Calculated properties

GGA-PBE run on Hf3ZrN2 (Amm2) finished: ΔHf = -1.2 eV atom⁻¹
TPSS run on B6N5P (Cm) (remark: doubtful: it includes the strain energy of another functional's geometry) finished: ΔHf = -0.8 eV atom⁻¹
GGA-PBEsol run on perovskite rubidium manganese trifluoride (Pm-3m) finished: ΔHf = -2.5 eV atom⁻¹
r²SCAN run on Be2Pb2As3P (R3m) finished: ΔHf = 0.0 eV atom⁻¹